Computed values

Crystal; Space group; System; Method; Remark; Surface energy [J/m²]
PtCu3; I4/mmm; (100) surface, 7.4 Å film; r2SCAN+SOC; -; 1.86
tetragonal BaAuSn₃ (100); I4mm, No. 107; film thickness 7.5 Å; HSE06 hybrid DFT; doubtful: it includes the strain energy of another functional's geometry; 0.51